DFT results

Task: estimate the hybrid DFT (HSE06) result for the complex formed by a missing Si atom and a missing N atom in beta-Si$_{3}$N$_{4}$ in P6$_{3}$/m, #176 (charge +1, spin 1, on the N site with 3 Si at a mean 1.73 Å, about C1 symmetry, nucleus: N with 3 Si at 1.73 to 1.75 Å, 2.61 Å from the atom with the most spin).
Answer: ¹⁴N isotropic hyperfine coupling constant 5.30 MHz, axial part b of the ¹⁴N hyperfine interaction (A∥ = a$_{iso}$ + 2b) 2.54 MHz, e²Qq/h (¹⁴N) -1.94 MHz, electric field gradient asymmetry parameter 0.15, local spin population from Voronoi analysis 0.088 electrons and s-projected spin magnetization within the atom's PAW sphere 0.005 electrons

Task: estimate the HSE06-D3(BJ)//r2SCAN+rVV10 result for the reaction Cl* + H* → HCl(g) (recombinative desorption) at the two atoms of one dimer (Si-Cl and Sn-H) on otherwise H-covered Si(001)-2×1 (2.36 nm² cell) (remark: r2SCAN+rVV10 missed its lab check on barriers).
Answer: E$_{act}$ 2.02 eV, reverse barrier from the adsorbed products 0.06 eV and overall activation energy, largest rise from any state to a later one, with desorption included 2.29 eV

Q: What does r2SCAN+rVV10 give for the reaction C5H13O3Si* + H2 → C5H14O3Si + H* at a full inhibitor layer of trimethoxy(propyl)silane (bound by Si(nPr)(OMe)3 + H* → SiC5H13O2* + CH4O; 2.5 per nm²) on a-HfO$_{2}$ (6.7 OH/nm²) (1.19 nm² of surface per supercell) (remark: this method missed its lab check on layers' densities and losses; one patch of a glass that a learned potential made; the reference surface relaxed to a lower form)?
A: The ΔE$_{rxn}$ (separated reactants → adsorbed products) is 1.54 eV, the energy of the separated products relative to the separated reactants is 2.75 eV and the gaseous product desorption energy is 1.21 eV.

Task: estimate the r2SCAN+rVV10 result for the reaction O-H* + InCp → O-In* + CpH (InCp = (cyclopentadienyl)indium) at a full inhibitor layer of (dimethylamino)trimethylsilane (bound by SiMe3(NMe2) + H* → SiC3H9* + C2H7N; 2.8 per nm²) on amorphous SiO2 with 4.1 OH per nm² (1.45 nm² cell) (remark: one patch of a glass that a learned potential made; the slab has a lower form).
Answer: net Bader charge of the reacting O atom at the TS -1.48 e, net Bader charge of the reacting H atom at the TS 0.45 e, net Bader charge of the reacting In atom at the TS 0.79 e and net Bader charge of the reacting C atom at the TS -0.20 e

Task: estimate the scalar-relativistic r2SCAN result for an isolated pair of neutral Cl and Cd atoms (lowest electronic state found, spin-unrestricted).
Answer: expectation value of the total spin-squared operator S² at r = 0.7 Å 0.75, expectation value of the total spin-squared operator S² at r = 0.8 Å 0.75, expectation value of the total spin-squared operator S² at r = 0.9 Å 0.75, expectation value of the total spin-squared operator S² at r = 1 Å 0.76, expectation value of the total spin-squared operator S² at r = 1.1 Å 0.76 and expectation value of the total spin-squared operator S² at r = 1.2 Å 0.75

Task: estimate the PBE0-D3(BJ)//ωB97X-D3(BJ) result for the gas-phase dissociative electron attachment e⁻ + VMe → V⁻ + CH3 (remark: not checked against measurements).
Answer: thermodynamic threshold (T = 0 K) 1.84 eV

Task: estimate the transition-state theory on r2SCAN+rVV10 result for the reaction O-[C3H9Si]* + MoOCl4 → O-MoCl4(O[C3H9Si])* at a full inhibitor layer of (dimethylamino)trimethylsilane (bound by SiMe3(NMe2) + H* → SiC3H9* + C2H7N; 2.7 per nm²) on a-Al$_{2}$O$_{3}$ (7.2 OH/nm²) (1.11 nm² supercell, gas pressure 10 Pa) (remark: not checked against measurements; an unconfirmed saddle; one patch of a glass that a learned potential made; the slab has a lower form; with estimated vibrations).
Answer: log10 A (s⁻¹), reaction from the adsorbed state, 400 °C 11.9 and log10 of the rate constant from the adsorbed state in s⁻¹ at 400 °C 0.0

Task: estimate the DFT (r2SCAN) result for ZrO$_{2}$:Sr (Pca2₁, 3.12% cation-site substitution, 1.56% of O sites vacant for charge balance) ((001) thin film under 0% epitaxial strain, equal biaxial, one Zr$_{31}$SrO$_{63}$ SQS supercell, single-domain, Cartesian 1 along the longest lattice vector of the polar cell, 3 along +P with fluorite as the zero of polarization) (remark: not checked against measurements).
Answer: piezoelectric coefficient e$_{33}$ -1.40 C m⁻², piezoelectric coefficient e$_{31}$ -1.74 C m⁻², piezoelectric coefficient e$_{32}$ -1.94 C m⁻², piezoelectric coefficient e$_{15}$ -0.30 C m⁻² and piezoelectric coefficient e$_{24}$ 0.65 C m⁻²